Computed values

Compound	Space group	Case	Method	Remark	Result
MgAgCu2	I-4m2, tetragonal	-	hybrid DFT (HSE06)	doubtful: it includes the strain energy of another functional's geometry	formation energy -0.06 eV/atom
Sc3P2	Pnma, orthorhombic	As atom occupying a P lattice site (8-fold site), dopant: As, 12.5%	DFT (r2SCAN)	-	cell length a 6.969 Å; lattice parameter b 3.791 Å; unit-cell edge length c 14.45 Å; ⟨d⟩ from the doped site to its 8 NNs 2.808 Å; change in average atomic volume 0.984 %